Calculated properties

We ran vdW-DF2 on ZnN$_{2}$F$_{2}$ in C2/m (at 2 GPa) (remark: doubtful: the cell isn't fully relaxed) and found that its atomic volume is 13.7 Å^3/atom.

We ran DFT-r2SCAN on Ag$_{2}$RbKCs$_{2}$P$_{2}$ in Pm and found that its average distance between Ag and its 2 nearest neighbours is 2.448 Å.